| compound | space group | case | functional | remark | result |
|---|---|---|---|---|---|
| trigonal Cd₄Mg₂S₃Se₃ | P3m1, no. 156 | +2% isotropic strain within the (0001) plane | r²SCAN+D3(BJ)-ATM | - | ⟨ε∞⟩ 5.199; mean long-wavelength refractive index 2.280 |
| Zn5S4Te | Imm2 | - | DFT-PBEsol | doubtful | ⟨ε∞⟩ 6.807; mean long-wavelength refractive index 2.609 |
| Cd3BeSeTe3 | Pmm2 | - | DFT-PBEsol | doubtful | ⟨ε∞⟩ 8.340; mean long-wavelength refractive index 2.888 |
| rhombohedral K₄SSe | R3̄m, no. 166 | - | DFT-r2SCAN | - | ⟨ε∞⟩ 2.997; mean long-wavelength refractive index 1.731; optical anisotropy Δn (ne − no) -0.001 |
| tetragonal Br₄Li₂Zn | P4̄2m, no. 111 | - | r²SCAN+D3(BJ) | - | ⟨ε∞⟩ 3.006; mean long-wavelength refractive index 1.734; optical anisotropy Δn (ne − no) 0.002 |
| CaBi2O6 | P-31m | - | DFT (LDA) | - | ⟨ε∞⟩ 4.604; mean long-wavelength refractive index 2.146 |
| tetragonal CuGaMg₂Se₄ | I4̄2m, no. 121 | - | DFT-PBEsol | doubtful | ⟨ε∞⟩ 7.288; mean long-wavelength refractive index 2.700 |
| triclinic S₃SeTeZn₅ | P1, no. 1 | - | DFT-PBEsol | - | ⟨ε∞⟩ 7.041; mean long-wavelength refractive index 2.654 |
| monoclinic BiS₃SeTl₂Y | Pm, no. 6 | - | DFT-r2SCAN | - | ⟨ε∞⟩ 9.142; mean long-wavelength refractive index 3.023 |
| monoclinic AlBeP₃Si | Cc, no. 9 | - | DFT-PBEsol | - | ⟨ε∞⟩ 9.531; mean long-wavelength refractive index 3.087 |
| tetragonal Cl₄MgRb₂ | I4/mmm, no. 139 | - | AK13 | - | ⟨ε∞⟩ 2.206; mean long-wavelength refractive index 1.485; optical anisotropy Δn (ne − no) -0.004 |
| NaHgSbTe4 | I-4 | - | GAM | doubtful | ⟨ε∞⟩ 8.367; mean long-wavelength refractive index 2.893 |
| trigonal Al₃As₂In₃P₄ | P3m1, no. 156 | - | DFT-PBEsol | doubtful | ⟨ε∞⟩ 10.36; mean long-wavelength refractive index 3.218 |
| orthorhombic AgNaRb₂Se₄Ti | C222, no. 21 | - | r²SCAN+D3(BJ) | - | ⟨ε∞⟩ 4.285; mean long-wavelength refractive index 2.070 |
| monoclinic F₄Na₂O₂W | C2/m, no. 12 | - | DFT (LDA) | - | ⟨ε∞⟩ 2.434; mean long-wavelength refractive index 1.560 |
| tetragonal Li₃SbTe₄ | I4̄2m, no. 121 | - | r²SCAN+D3(BJ)-ATM | doubtful | ⟨ε∞⟩ 6.972; mean long-wavelength refractive index 2.640 |